DFT results

PBEsol run on rhombohedral nickel monoaluminide (NiAl) (R-3m), ε_biax = +0.8% in the (0001) plane finished: density of states within about 0.2 eV of the Fermi level = 0.405 states/eV per atom, mean Fermi velocity = 6.334 10⁵ m/s